r2SCAN with HSE06 band edges gives a P-site vacancy in BaP$_8$ [P$\bar{1}$, #2] (most favourable growth environment for this defect, position 2i, (x, y, z) = (0.1, 0.38, 0.67)) (remark: further charges may be stable) a defect formation energy at mid-gap of 0.90 eV.

r2SCAN+rVV10 with HSE06 band edges gives a Ge-site vacancy in Ag$_2$HgGeTe$_2$S$_2$ [C2, #5] an E$_{ZPL}$ (hole capture, initial charge +1) of 0.70 eV, a structural relaxation energy after a defect of charge +1 captures a hole of 0.51 eV, a mean phonon energy E$_{ph}$ for capture of a hole by the +1 charge state of 11 meV, a Huang–Rhys factor (lower bound) for hole capture in the +1 charge state of 44.3 and a classical barrier for nonradiative hole capture in charge state +1 of 0.02 eV.

r2SCAN with HSE06 band edges predicts that an O-site vacancy in Mg$_3$WO$_6$ [R$\bar{3}$, #148] (Wyckoff site 18f, x = 0.02, y = 0.2, z = 0.4, optimal growth conditions for forming this defect) (remark: further charges may be stable) has a defect formation energy ΔH$_D$,q (q = +2, E$_F$ = E$_V$) of -5.23 eV, a defect formation energy ΔH$_D$,q (q = +1, E$_F$ = E$_V$) of -1.44 eV and a defect formation energy ΔH$_D$,q (q = 0, E$_F$ = E$_V$) of 2.71 eV.

hybrid DFT (HSE06) predicts that In at the Cd position in ordered Cd$_{0.25}$Zn$_{0.75}$O [Pmn2$_1$, #31] (remark: further charges may be stable) has a (0/+1) donor level above the valence band of 1.96 eV and a (0/+1) donor level below the conduction band of 0.02 eV.

r2SCAN with HSE06 band edges gives Ru at the Ti position in Pb$_2$ZrTiO$_6$ [R3m, #160] a (+3/+4) transition level above the valence band of 0.33 eV, a (+3/+4) transition level below the conduction band of 3.56 eV, a (+2/+3) triple donor level above the valence band of 0.42 eV, a (+2/+3) triple donor level below the conduction band of 3.47 eV, a (+1/+2) double donor level above the valence band of 0.44 eV and a (+1/+2) double donor level below the conduction band of 3.44 eV.

DFT (r2SCAN) predicts that cubic Laves phase YbIr$_2$ has a first-neighbor distance r(Ir–Ir) of 2.65 Å and a d$_{NN}$(Yb–Ir) of 3.11 Å.

r2SCAN with HSE06 band edges predicts that Sb on Ge's site in wurtzite-stannite Cu2HgGeS4 [Pmn21] (in the growth that favours it most) has a defect formation energy ΔH$_D$,q (q = +1, E$_F$ = E$_V$) of 0.55 eV, a defect formation energy ΔH$_D$,q (q = 0, E$_F$ = E$_V$) of 1.44 eV and a defect formation energy ΔH$_D$,q (q = -1, E$_F$ = E$_V$) of 2.63 eV.

hybrid DFT (HSE06) gives a Ga-site vacancy in Sr$_2$ScGaS$_5$ [Cmc2$_1$, #36] (remark: further charges may be stable) a (+1/+3) transition level above the valence band of 0.34 eV, a (+1/+3) transition level below the conduction band of 2.59 eV, a (-1/+1) transition level above the valence band of 1.33 eV, a (-1/+1) transition level below the conduction band of 1.60 eV, a (-3/-1) transition level above the valence band of 1.91 eV and a (-3/-1) transition level below the conduction band of 1.02 eV.

r2SCAN+U gives Zn$_2$VO(PO$_4$)$_2$(310) surface [I4cm, #108] (O termination above O, O and ZnOP) an occupied surface-state energy referenced to the valence band top of 1.09 eV, a bulk CBM minus lowest unoccupied surface-state energy of 0.46 eV and a mean tensile surface stress (τ$_{11}$ + τ$_{22}$)/2 of 0.6 N/m.

hybrid DFT (HSE06) predicts that an In-site vacancy in luzonite-type In$_{0.25}$Ga$_{0.75}$P [P$\bar{4}$3m, #215] (remark: further charges may be stable) has a (+1/+3) transition level above the valence band of 0.65 eV, a (+1/+3) transition level below the conduction band of 1.39 eV, a (-2/+1) transition level above the valence band of 1.01 eV, a (-2/+1) transition level below the conduction band of 1.04 eV, a (-3/-2) triple acceptor level above the valence band of 1.10 eV and a (-3/-2) triple acceptor level below the conduction band of 0.95 eV.

hybrid DFT (HSE06) gives MgMn$_2$Se$_3$(101) surface [Immm, #71] (MnSe termination above MgSe, from the bulk band edges) an ionization potential (IP) of 5.31 eV.

DFT (r2SCAN) gives CdBeO$_2$(101) surface [I$\bar{4}$2d, #122] (a half layer of O termination above Cd, from the bulk band edges) an E$_{vac}$ − E$_{CBM}$ of 3.70 eV.